Calculated properties

crystal  system  theory  minimum Er–O interatomic distance in charge state 0 [Å]  Er displacement from the ideal lattice site, charge state 0 [Å]  minimum Er–O interatomic distance in charge state -2 [Å]  Er displacement from the ideal lattice site, charge state -2 [Å]
ζ-Nb$_2$O$_5$  Er incorporated on the Nb sublattice  hybrid DFT (HSE06)  2.14  0.07  2.10  0.08